Simulation summary

β-germanium nitride(0001), 7.7 Å thick layer; GGA-PBE (remark: doubtful: it includes the strain energy of another functional's geometry); surface energy σ 1.96 J m⁻²
orthorhombic MgCdZn₂O₄(010) (Amm2, #38), 7.9 Å thick layer; WC (remark: doubtful: it includes the strain energy of another functional's geometry); surface energy σ 2.63 J m⁻²
hexagonal Mn₃Ir(0001) (P6₃/mmc, #194), 8.0 Å thick layer; LDA (remark: doubtful: it includes the strain energy of another functional's geometry); surface energy σ 3.54 J m⁻²
orthorhombic PtNiGe₂(010) (Pmc2₁, #26), 18.2 Å thick layer; GGA-PBEsol (remark: doubtful: it includes the strain energy of another functional's geometry); surface energy σ 1.86 J m⁻²
monoclinic Sn₂Ge₃S₂Te₃(010) (Cm, #8), 4.1 Å thick layer; GGA-PBEsol; surface energy σ 0.25 J m⁻²
fcc aluminum(311), 10.9 Å thick layer; PW91 (remark: doubtful: it includes the strain energy of another functional's geometry); surface energy σ 0.91 J m⁻² [observed: Al (Fm-3m): mean surface energy 1.08 J/m² (at the melting point)]
CdZnTe2 (P3m1), (11-20) surface, 4.4 Å film; GGA-PBE (remark: doubtful: it includes the strain energy of another functional's geometry); surface energy σ 0.21 J m⁻²
zinc-blende gallium antimonide(110) (F4̄3m, #216), 13.2 Å thick layer; LDA (remark: doubtful: it includes the strain energy of another functional's geometry); surface energy σ 0.66 J m⁻²
AgSbSeTe (P3m1), (11-20) surface, 6.4 Å film; GGA-PBE; surface energy σ 0.23 J m⁻²
fcc lanthanum(001) (Fm3̄m, #225), 12.8 Å thick layer; GGA-PBEsol; surface energy σ 0.82 J m⁻²
Sc4AlGaN6 (C2/m), (010) surface, 13.8 Å film; r²SCAN; surface energy σ 2.82 J m⁻²
rhombohedral TlVC₂(112̄0) (R3m, #160), 7.0 Å thick layer; GGA-PBEsol (remark: doubtful: it includes the strain energy of another functional's geometry); surface energy σ -0.23 J m⁻²
InGaZnO4 (R3m), (11-20) surface, 4.9 Å film; PET-MAD-S 1.6 (machine-learned potential); surface energy σ 1.37 J m⁻²
tetragonal zirconium germanate(100) (I4̄m2, #119), 3.9 Å thick layer; GGA-PBE; surface energy σ 0.67 J m⁻²
monoclinic Hf₃S₄(001) (C2/m, #12), 5.6 Å thick layer; GGA-PBEsol; surface energy σ 0.51 J m⁻²
Ga2AlSb3 (P3m1), (11-20) surface, 8.6 Å film; GGA-PBE (remark: doubtful: it includes the strain energy of another functional's geometry); surface energy σ 0.46 J m⁻²
GeSi2N4 (P21/m), (010) surface, 5.9 Å film; GGA-PBEsol; surface energy σ 2.52 J m⁻²
hexagonal Sc₂In(101̄0) (P6₃/mmc, #194), 4.3 Å thick layer; LDA (remark: doubtful: it includes the strain energy of another functional's geometry); surface energy σ 1.56 J m⁻²
trigonal CdZnSe₂(112̄0) (P3m1, #156), 6.2 Å thick layer; PW91 (remark: doubtful: it includes the strain energy of another functional's geometry); surface energy σ 0.24 J m⁻²
RuCuAl4 (I422), (100) surface, 5.9 Å film; r²SCAN; surface energy σ 1.81 J m⁻²
cubic indium bismuthide(110) (F4̄3m, #216), 7.1 Å thick layer; GGA-PBE (remark: doubtful: it includes the strain energy of another functional's geometry); surface energy σ 0.25 J m⁻²
Ga5As2Sb3 (R3m), (11-20) surface, 8.5 Å film; GGA-PBE; surface energy σ 0.43 J m⁻²
trigonal Ni₂In₃(0001) (P3̄m1, #164), 21.1 Å thick layer; MACE-MPA-0 (machine-learned potential); surface energy σ 0.89 J m⁻²
rhombohedral PbSnS₂(101̄0) (R3̄m, #166), 6.0 Å thick layer; GGA-PBE; surface energy σ 0.28 J m⁻²